DFT results

Compound; Symmetry; Method; Result
orthorhombic BiHf; Cmcm, No. 63; r2SCAN meta-GGA; "imaginary dielectric function ε2 (interband only) at 0.5 eV 33; imaginary dielectric function ε2 (interband only) at 0.75 eV 32; imaginary dielectric function ε2 (interband only) at 1 eV 26; imaginary dielectric function ε2 (interband only) at 1.25 eV 24; imaginary dielectric function ε2 (interband only) at 1.5 eV 26; imaginary dielectric function ε2 (interband only) at 2 eV 22"
tetragonal Al4CoSc2Ge2; I4/mmm, No. 139; r2SCAN meta-GGA; "imaginary dielectric function ε2 (interband only) at 3 eV 17; imaginary dielectric function ε2 (interband only) at 5 eV 15"
orthorhombic SnGaIn2Ca; Cmcm, No. 63; r2SCAN meta-GGA; "imaginary dielectric function ε2 (interband only) at 3 eV 8.2; imaginary dielectric function ε2 (interband only) at 5 eV 3.6"
tetragonal InRh5La2Si2; P4/mbm, No. 127; r2SCAN meta-GGA; "imaginary dielectric function ε2 (interband only) at 0.5 eV 48; imaginary dielectric function ε2 (interband only) at 0.75 eV 30; imaginary dielectric function ε2 (interband only) at 1 eV 25; imaginary dielectric function ε2 (interband only) at 1.25 eV 21; imaginary dielectric function ε2 (interband only) at 1.5 eV 20; imaginary dielectric function ε2 (interband only) at 2 eV 18"
orthorhombic Pd6ScY5; Immm, No. 71; r2SCAN meta-GGA; "imaginary dielectric function ε2 (interband only) at 3 eV 4.7; imaginary dielectric function ε2 (interband only) at 5 eV 9.7"
monoclinic Tl2Rb2Te2Se; C2/m, No. 12; r²SCAN+rVV10; "imaginary dielectric function ε2 (interband only) at 3 eV 4.8; imaginary dielectric function ε2 (interband only) at 5 eV 7.5"
orthorhombic InZn2Pd5; Pbam, No. 55; r2SCAN meta-GGA; "imaginary dielectric function ε2 (interband only) at 3 eV 8.8; imaginary dielectric function ε2 (interband only) at 5 eV 5.4"
tetragonal Ga2Ti2Y; I4/mmm, No. 139; r2SCAN meta-GGA; "imaginary dielectric function ε2 (interband only) at 0.5 eV 66; imaginary dielectric function ε2 (interband only) at 0.75 eV 42; imaginary dielectric function ε2 (interband only) at 1 eV 35; imaginary dielectric function ε2 (interband only) at 1.25 eV 20; imaginary dielectric function ε2 (interband only) at 1.5 eV 13; imaginary dielectric function ε2 (interband only) at 2 eV 12"